Experimentally, SbSI (Pnma) has a density of 5.33 g/cm³ (308 K, X-ray). At the GGA-PBEsol level, antimony sulphoiodide [No. 11] shows a lattice parameter a of 9.400 Å, a lattice constant b of 4.045 Å, a cell length c of 10.16 Å, a theoretical density of 4.828 g/cm³, an average nearest-neighbor distance of 2.709 Å and a conventional unit cell angle β of 90.46 deg. At the GGA-PBE level, GaPd$_3$ [No. 221] shows a lattice parameter a of 3.923 Å, a theoretical density of 10.70 g/cm³, an average nearest-neighbor distance of 2.774 Å and an average bond length from Pd to its 12 closest atoms of 2.774 Å. At the GGA-PBEsol level, cadmium indium oxide [No. 141] shows a lattice parameter a of 6.511 Å and a cell length c of 9.207 Å. At the rev-vdW-DF2 level, MoWSe$_3$Te [No. 156] shows a lattice parameter a of 3.361 Å and a cell length c of 13.30 Å. At the GGA-PBEsol level, PtAu [P-6m2] shows a lattice parameter a of 2.783 Å, a cell length c of 4.770 Å, a theoretical density of 20.34 g/cm³, an average nearest-neighbor distance of 2.783 Å and a smallest interatomic separation of 2.783 Å. At the GGA-PBE level, HgGeNAs [P3m1] shows a lattice parameter a of 3.852 Å, a cell length c of 6.438 Å, a theoretical density of 7.270 g/cm³, an average nearest-neighbor distance of 2.130 Å and a smallest interatomic separation of 1.838 Å. According to r²SCAN, cobalt replacing titanium in H-phase Ti$_2$CS (sublattice concentration 1/16) has a lattice parameter a of 3.206 Å, a cell length c of 11.22 Å, a mean distance between the dopant and its 3 nearest neighbours of 2.062 Å and a ΔV/V (per-atom volumes) of -0.063 %. According to PBE+D3(BJ), antimony replacing selenium in MoSeTe [No. 186] ((0001)-oriented, in-plane biaxial strain of +1%, 1 of 8 sites doped) has a lattice parameter a of 3.420 Å, a cell length c of 12.96 Å, a mean distance between the dopant and its 3 nearest neighbours of 2.715 Å and a ΔV/V (per-atom volumes) of -1.096 %. At the GGA-PBE level, Si substituting for As in zinc-blende GaAs [F-43m] (1 in 16) shows a lattice parameter a of 5.763 Å, a mean distance between the dopant and its 4 nearest neighbours of 2.424 Å and a ΔV/V (per-atom volumes) of -0.246 %. According to PBE+D3(BJ), chlorine replacing sulfur (next to 2 Sn and 1 Ta) in SnTaS$_2$Se$_2$ [No. 6] (sublattice concentration 1/8) has a lattice parameter a of 5.824 Å, a lattice constant b of 3.613 Å, a cell length c of 6.685 Å, a mean distance between the dopant and its 3 nearest neighbours of 2.770 Å and a ΔV/V (per-atom volumes) of 1.853 %. According to GGA-PBEsol, aluminum replacing tin in Heusler SnFe$_2$Ti (doped with 12.5% aluminum) has a lattice parameter a of 5.944 Å, a mean distance between the dopant and its 8 nearest neighbours of 2.520 Å and a ΔV/V (per-atom volumes) of -1.201 %. At the GGA-PBEsol level, vanadium replacing zirconium in Ti$_5$Zr [No. 187] (sublattice concentration 1/4) shows a lattice parameter a of 2.922 Å, a cell length c of 14.03 Å, a mean distance between the dopant and its 12 nearest neighbours of 2.936 Å and a ΔV/V (per-atom volumes) of -2.154 %.